When a Ga atom (bonded to 4 O; 3.95 Å from the defect) at an O vacancy holding two H (charge 0; as two H on metals; the missing O was bonded to 1 Ga and 2 Zn; nearest metals Zn at 1.5 Å, Zn at 2.7 Å, Zn at 2.8 Å, Zn at 3.5 Å and Ga at 3.5 Å) in amorphous InGaZnO4 is calculated with LAK on r2SCAN geometries (remark: such values missed their lab check; a learned potential made the glass; the structure isn't a minimum in HSE06; includes a lasting rearrangement of the glass), the quadrupole coupling C_Q of ⁷¹Ga is -14.9 MHz.

When a Ga atom (bonded to 6 O at 1.90 to 2.10 Å) in amorphous Ga2O3 (quenched, defect-free, sample ID 3) is calculated with r2SCAN with semicore states (remark: such values missed their lab check; a learned potential made the glass), the quadrupole coupling C_Q of ⁷¹Ga is -14.8 MHz.

When a Ga atom (bonded to 4 O; 3.93 Å from the defect) at an O vacancy holding one H (charge +1; as H on metal; the missing O was bonded to 2 Ga and 1 Zn; nearest metals Ga at 1.7 Å, Zn at 1.9 Å, Ga at 2.1 Å, Ga at 2.9 Å and In at 3.5 Å) in amorphous mixed oxide of indium, gallium and zinc in the atomic proportions 1:3:2 is calculated with r²SCAN (remark: such values missed their lab check; a learned potential made the glass), the quadrupole coupling C_Q of ⁷¹Ga is -17.3 MHz and the field-gradient asymmetry η is 0.27.